| crystal | case | functional | remark | result |
|---|---|---|---|---|
| amorphous SiO2 film surface with an areal OH density of 4.1/nm² | reaction O-[C6H15Si]* + Ru(EtCp)2 → O-Ru(EtCp)* + [C6H15Si]EtCp (Ru(EtCp)2 = bis(ethylcyclopentadienyl)ruthenium) at a full inhibitor layer of (tert-butyl)(dimethylamino)dimethylsilane (bound by SiMe2(tBu)(NMe2) + H* → SiC6H15* + C2H7N; 2.1 per nm²), less one molecule per cell,, 1.45 nm² cell, gas at 10 Pa | transition-state theory on rev-vdW-DF2//r2SCAN+rVV10 | not checked against measurements; from a constrained structure, not a true saddle; one patch of a glass that a learned potential made; the final products' energy is unknown; the slab has a lower form; with estimated vibrations | log10 of the net rate per site in s⁻¹, ignoring competing reactions (150 °C) -55.2; log10 of the net rate per site in s⁻¹, ignoring competing reactions (250 °C) -45.3; log10 of the net rate per site in s⁻¹, ignoring competing reactions (350 °C) -38.5 |
| (001)-oriented monoclinic HfO2 with an aminated surface of 3.8 NH2 bridges and 3.8 OH bridges per nm² | reaction MoCl5 → MoCl4* + Cl*, 1.06 nm² cell, gas at 10 Pa | transition-state theory on r2SCAN+rVV10 | this method missed its lab check on sticking probabilities; a higher saddle may lie on the way; an unconfirmed saddle; the adsorbed molecule has a nearly broken bond; the product can fall back, so it assumes a further step that takes 1 s; the saddle may be that of another motion; the slab has a lower form; with estimated vibrations | log10 of the net rate per site in s⁻¹, ignoring competing reactions (150 °C) 0.3; log10 of the net rate per site in s⁻¹, ignoring competing reactions (250 °C) 0.3; log10 of the net rate per site in s⁻¹, ignoring competing reactions (350 °C) 0.2; log10 of the net rate per site in s⁻¹, ignoring competing reactions (450 °C) -1.2 |
| Si(100)(2×1) saturated with one NH2/H pair per dimer (all NH2 on one side of the row) | reaction N-H* + MoCl5 → N-MoCl4* + HCl at a full inhibitor layer of butanethiol (bound by BuSH + NH2* → C4H9S* + NH3; 3.4 per nm²), less one molecule per cell,, 1.18 nm² cell, gas at 10 Pa | transition-state theory on HSE06-D3(BJ)//r2SCAN+rVV10 | not checked against measurements; from a constrained structure, not a true saddle; the products lie above the transition state; with estimated vibrations | log10 of the net rate per site in s⁻¹, ignoring competing reactions (250 °C) 3.8; log10 of the net rate per site in s⁻¹, ignoring competing reactions (400 °C) 2.7; log10 of the net rate per site in s⁻¹, ignoring competing reactions (550 °C) 1.8 |
| amorphous Al2O3 slab terminated by 7.2 F per nm² | reaction Hf(NMe2)4 → Hf(NMe2)3* + NMe2* (Hf(NMe2)4 = tetrakis(dimethylamido)hafnium) at a full inhibitor layer of aniline (bound by aniline → aniline*; 0.9 per nm²), 1.11 nm² cell, gas at 10 Pa | transition-state theory on rev-vdW-DF2//r2SCAN+rVV10 | not checked against measurements; from a constrained structure, not a true saddle; in the adsorbed product the ligand only bridges to the surface; no saddle was found; one patch of a glass that a learned potential made; the product can fall back, so it assumes a further step that takes 1 s; the slab has a lower form; with estimated vibrations | log10 of the net rate per site in s⁻¹, ignoring competing reactions (150 °C) 0.4; log10 of the net rate per site in s⁻¹, ignoring competing reactions (250 °C) -3.1; log10 of the net rate per site in s⁻¹, ignoring competing reactions (350 °C) -5.4 |
| O-precovered Mo(110) (θ = 0.5 ML, threefold hollows, 2×1 structure) | reaction [C4H9S]* + Ru(EtCp)2 → EtCp* + [C4H9S]Ru(EtCp) (Ru(EtCp)2 = bis(ethylcyclopentadienyl)ruthenium) at a full inhibitor layer of butanethiol (bound by BuSH → C4H9S* + ½ H2; 5.0 per nm²), less one molecule per cell,, 1.82 nm² cell, gas at 10 Pa | transition-state theory on r2SCAN+rVV10 | not checked against measurements; a higher saddle may lie on the way; from a constrained structure, not a true saddle; the reference layer relaxed to a lower form; with estimated vibrations | log10 of the net rate per site in s⁻¹, ignoring competing reactions (150 °C) -36.0; log10 of the net rate per site in s⁻¹, ignoring competing reactions (250 °C) -28.5; log10 of the net rate per site in s⁻¹, ignoring competing reactions (350 °C) -23.7 |
| amorphous MoO3 with 4.1 OH per nm² (a model of molybdenum's native oxide) | reaction O-H* + Ru(EtCp)2 → O-Ru(EtCp)* + EtCpH (Ru(EtCp)2 = bis(ethylcyclopentadienyl)ruthenium) at a full inhibitor layer of 3-hexyne (bound by hexyne + H* → C6H11*; 2.7 per nm²), 1.46 nm² cell, gas at 10 Pa | transition-state theory on optB88-vdW//r2SCAN+rVV10 | not checked against measurements; a higher saddle may lie on the way; a lower path may exist; from a constrained structure, not a true saddle; one patch of a glass that a learned potential made; with estimated vibrations | log10 of the net rate per site in s⁻¹, ignoring competing reactions (150 °C) -19.6; log10 of the net rate per site in s⁻¹, ignoring competing reactions (250 °C) -16.1; log10 of the net rate per site in s⁻¹, ignoring competing reactions (350 °C) -13.7 |
| (111)-oriented TiN terminated by a full monolayer of fluorine instead of the next plane of nitrogen | reaction F* + MoO2Cl2 → MoO2FCl2* (bound by one of its O in the place of that F), 0.93 nm² cell, gas at 10 Pa | transition-state theory on r2SCAN+rVV10 | this method missed its lab check on sticking probabilities; a higher saddle may lie on the way; includes a rearrangement of the surface; other bonds change too; the product can fall back, so it assumes a further step that takes 1 s; the saddle may be that of another motion | log10 of the net rate per site in s⁻¹, ignoring competing reactions (150 °C) 4.0; log10 of the net rate per site in s⁻¹, ignoring competing reactions (250 °C) 1.1; log10 of the net rate per site in s⁻¹, ignoring competing reactions (350 °C) -1.2; log10 of the net rate per site in s⁻¹, ignoring competing reactions (450 °C) -2.8 |
| clean W(110) | reaction AlMe2(OiPr) → AlMe(OiPr)* + Me* (AlMe2(OiPr) = isopropoxodimethylaluminium) at a full inhibitor layer of butanethiol (bound by BuSH → C4H9S* + ½ H2; 6.1 per nm²), less one molecule per cell,, 1.48 nm² cell, gas at 10 Pa | transition-state theory on r2SCAN+rVV10 | not checked against measurements; from a constrained structure, not a true saddle; the inhibitors move aside, over an unknown barrier; the product can fall back, so it assumes a further step that takes 1 s; the reference layer relaxed to a lower form; the top may be a constrained point on the way into the layer; with estimated vibrations | log10 of the net rate per site in s⁻¹, ignoring competing reactions (150 °C) -4.3; log10 of the net rate per site in s⁻¹, ignoring competing reactions (250 °C) -5.8; log10 of the net rate per site in s⁻¹, ignoring competing reactions (350 °C) -7.4 |
| 4H-SiC(0001) slab with every top-layer silicon atom terminated by one OH group | reaction O-H* + Mo(PhEt)2 → O-Mo(PhEt)(PhEt·H)* (Mo(PhEt)2 = bis(ethylbenzene)molybdenum), 0.98 nm² cell, gas at 10 Pa | transition-state theory on optB88-vdW//r2SCAN+rVV10 | r2SCAN+rVV10 missed its lab check on sticking probabilities; a lower path may exist; an electron probably moves on adsorption; crowded by its periodic images; on the hexagonally stacked one of this polytype's two terraces; the path runs on past a lower product; the product can fall back, so it assumes a further step that takes 1 s; with estimated vibrations | log10 of the net rate per site in s⁻¹, ignoring competing reactions (150 °C) -25.9; log10 of the net rate per site in s⁻¹, ignoring competing reactions (250 °C) -23.6; log10 of the net rate per site in s⁻¹, ignoring competing reactions (350 °C) -22.1; log10 of the net rate per site in s⁻¹, ignoring competing reactions (450 °C) -20.9 |
| bare Ru(0001) | reaction [C6H6N]* + Hf(MeCp)2Me2 → Me* + [C6H6N]Hf(MeCp)2Me* (Hf(MeCp)2Me2 = dimethylbis(methylcyclopentadienyl)hafnium) at a full inhibitor layer of aniline (bound by aniline → C6H6N* + ½ H2; 1.9 per nm²), less one molecule per cell,, 1.57 nm² cell, gas at 10 Pa | transition-state theory on optB88-vdW//r2SCAN+rVV10 | not checked against measurements; from a constrained structure, not a true saddle; the product can fall back, so it assumes a further step that takes 1 s; the true top may be higher; with estimated vibrations | log10 of the net rate per site in s⁻¹, ignoring competing reactions (150 °C) 2.2; log10 of the net rate per site in s⁻¹, ignoring competing reactions (250 °C) 1.8; log10 of the net rate per site in s⁻¹, ignoring competing reactions (350 °C) -0.4 |
| clean Cu(111) | reaction C4H3S* + H2O → thiophene + OH* at a full inhibitor layer of thiophene (bound by thiophene → C4H3S* + ½ H2; 4.7 per nm²), 1.48 nm² cell, gas at 10 Pa | transition-state theory on rev-vdW-DF2//r2SCAN+rVV10 | r2SCAN+rVV10 missed its lab check on layers' densities and losses; a higher saddle may lie on the way; includes a rearrangement of the surface; other bonds change too; the loss may only thin the layer; the reference surface relaxed to a lower form; the surface rearranged as it relaxed | log10 of the net rate per site in s⁻¹, ignoring competing reactions (150 °C) -7.1; log10 of the net rate per site in s⁻¹, ignoring competing reactions (250 °C) -5.6; log10 of the net rate per site in s⁻¹, ignoring competing reactions (350 °C) -4.6; log10 of the net rate per site in s⁻¹, ignoring competing reactions (450 °C) -3.8 |
| wurtzite CoO(0001) with 5.7 bridging OH per nm² (a model of cobalt's native oxide) | reaction [C4H9S]* + HfCl4 → Cl* + [C4H9S]HfCl3 at a full inhibitor layer of butanethiol (bound by BuSH + OH* → C4H9S* + H2O; 5.7 per nm²), less one molecule per cell,, 1.40 nm² cell, gas at 10 Pa | transition-state theory on HSE06-D3(BJ)//r2SCAN+rVV10 | not checked against measurements; from a constrained structure, not a true saddle; the constraint may raise the top; the products lie above the transition state; with estimated vibrations | log10 of the net rate per site in s⁻¹, ignoring competing reactions (350 °C) -3.0 |
| amorphous Si3N4 with 4.3 NH2 and 4.3 NH per nm² | reaction N-H* + Ru(EtCp)2 → N-Ru(EtCp)* + EtCpH (Ru(EtCp)2 = bis(ethylcyclopentadienyl)ruthenium) at a full inhibitor layer of (3-aminopropyl)triethoxysilane (bound by APTES → SiC9H22NO3* + H*; 1.7 per nm²), less one molecule per cell,, 1.16 nm² cell, gas at 10 Pa | transition-state theory on ωB97M-V//r2SCAN+rVV10 | not checked against measurements; an unconfirmed saddle; its edge-sharing tetrahedra may be unusually reactive; one patch of a glass that a learned potential made; the separated products may be too high; the slab has a lower form; with estimated vibrations | log10 of the net rate per site in s⁻¹, ignoring competing reactions (150 °C) -22.3; log10 of the net rate per site in s⁻¹, ignoring competing reactions (250 °C) -17.3; log10 of the net rate per site in s⁻¹, ignoring competing reactions (350 °C) -14.7 |